DFT results

Task: estimate the r2SCAN+rVV10 result for (cyclopentadienyl)trimethoxohafnium adsorbed on a full inhibitor layer of acetic acid (bound by AcOH → C2H3O2* + ½ H2; 7.4 per nm²), less one molecule per cell, on bare W(110) (1.48 nm² cell).
Answer: minimum molecule–inhibitor H–H distance 2.38 Å and height of the precursor Hf atom above the topmost heavy atom of the undisturbed layer 3.7 Å

Q: What does rev-vdW-DF2//r2SCAN+rVV10 give for the reaction [C6H4FN]H* + Ru(EtCp)2 → [C6H4FN]Ru(EtCp)* + EtCpH (Ru(EtCp)2 = bis(ethylcyclopentadienyl)ruthenium) at a full inhibitor layer of FC6H4NH2 (bound by FC6H4NH2 → C6H5NF* + ½ H2; 2.5 per nm²), less one molecule per cell, on bare Ru(0001) (1.57 nm² cell) (remark: not checked against measurements)?
A: The ΔE_TS (vs. separated reactants) is 1.90 eV, the activation energy E_a referenced to the adsorbed state is 2.77 eV, the E(adsorbed products) − E(separated reactants) is 1.27 eV and the E(separated products) − E(separated reactants) is 0.74 eV.

Task: estimate the ωB97M-V//r2SCAN+rVV10 result for the reaction O-[C3H9Si]* + ZnEt2 → O-ZnEt* + [C3H9Si]Et (ZnEt2 = diethylzinc) at a full inhibitor layer of (dimethylamino)trimethylsilane (bound by SiMe3(NMe2) + H* → SiC3H9* + C2H7N; 2.5 per nm²), less one molecule per cell, on amorphous HfO2 with 6.7 OH per nm² (1.19 nm² cell) (remark: not checked against measurements; one patch of a glass that a learned potential made).
Answer: ΔE_TS (vs. separated reactants) 1.08 eV, activation energy E_a referenced to the adsorbed state 2.12 eV, E(adsorbed products) − E(separated reactants) -0.29 eV and E(separated products) − E(separated reactants) 0.13 eV

Task: estimate the transition-state theory on rev-vdW-DF2//r2SCAN+rVV10 result for the reaction F* + Hf(MeCp)2Me(OMe) → Me* + Hf(MeCp)2F(OMe) (Hf(MeCp)2Me(OMe) = methoxo(methyl)bis(methylcyclopentadienyl)hafnium) on amorphous SiO2 with 4.1 F per nm² (1.45 nm² cell, gas at 10 Pa) (remark: this method missed its lab check on sticking probabilities; a lower path may exist; one patch of a glass that a learned potential made; the adsorbed molecule has a nearly broken bond; the slab has a lower form; with estimated vibrations).
Answer: log10[k(250 °C)/s⁻¹] for the adsorbed precursor state reacting 1.9

Task: estimate the rev-vdW-DF2//r2SCAN+rVV10 result for the reaction HfCl4 → HfCl3* + Cl* at a full inhibitor layer of FC6H4NH2 (bound by FC6H4NH2 → C6H5NF* + ½ H2; 5.4 per nm²), less one molecule per cell, on bare copper(111) (1.48 nm² cell) (remark: not checked against measurements; the inhibitors move aside, over an unknown barrier).
Answer: E(adsorbed products) − E(separated reactants) 0.56 eV

Q: What does rev-vdW-DF2//r2SCAN+rVV10 give for the reaction Mo(CO)6 → Mo(CO)5* + CO* at a full inhibitor layer of butylphosphonic acid (bound by BuPO3H2 → PC4H10O3* + ½ H2; 5.6 per nm²) on bare TiN(100) (1.78 nm² cell) (remark: not checked against measurements; a surface atom is drawn up, over an unknown barrier; from a constrained structure, not a true saddle; its electronic state is in doubt)?
A: The ΔE_TS (vs. separated reactants) is 8.91 eV, the activation energy E_a referenced to the adsorbed state is 9.15 eV and the transition-state energy difference between the inhibited and uninhibited surfaces (inhibited − uninhibited, each at its best site) is 9.48 eV.